In2Au4SbBi (Cccm, No. 66) / DFT (r2SCAN) (remark: doubtful) / N(E) within ~0.4 eV of E_F: 0.391 states/eV per atom
Zr2S2SeTe (P21/m, No. 11) / DFT-PBEsol / N(E) within ~0.4 eV of E_F: 0.211 states/eV per atom
MgAu4P2 (P42/mnm) / DFT (r2SCAN) / N(E) within ~0.4 eV of E_F: 0.150 states/eV per atom
ZrSiSe4 (I41/a, No. 88) / DFT-PBEsol / N(E) within ~0.4 eV of E_F: 0.198 states/eV per atom